{"compound": "β-AlNi (110)", "system": "6.1 Å thin film", "method": "PBE", "density of states within about 0.2 eV of the Fermi level [states/eV per atom]": 0.495}